Formula & Space group & System & Functional & Remark & Result \\
\hline
O$_{9}$Pb$_{3}$Ti$_{2}$Zr & P4mm, tetragonal & - & DFT-LDA & - & effective mass of electrons 0.77 m_0 \\
Co$_{2}$Ni$_{2}$Si$_{7}$Sn & Fmm2, orthorhombic & - & r2SCAN meta-GGA & - & mean atomic volume 13.5 A^3/atom \\
sudburyite (palladium monoantimonide) & P6$_{3}$/mmc, hexagonal & ε$_{biax}$ = +4.5% in the (10$\bar{1}$0) plane, all other strains zero & DFT (PBE) & - & electronic DOS in a window of about ±0.2 eV centered on the Fermi energy 0.488 states/eV per atom; E(ε) − E(0) 52.08 meV/atom; mean in-plane stress (negative in compression) 7.901 GPa \\
Al2PSb & R-3m & - & DFT (PBEsol) & - & mean atomic volume 19.3 A^3/atom \\
Al3AsSb2 & P3m1 & - & DFT (PBEsol) & without LO-TO splitting & highest-frequency Γ mode without LO–TO splitting 354 cm-1 \\
Pb8S3Se3Te2 & Pm & - & DFT (PBEsol) & - & theoretical min. direct gap 0.390 eV \\
C$_{3}$Ta$_{2}$V & P$\bar{3}$m1, trigonal & - & PET-OMat-S (machine-learned potential) & - & E$_{f}$ -0.56 eV atom⁻¹ \\
Ga$_{4}$InN$_{5}$ & R3m, rhombohedral & - & r2SCAN meta-GGA & - & effective mass of electrons 0.12 m_0 \\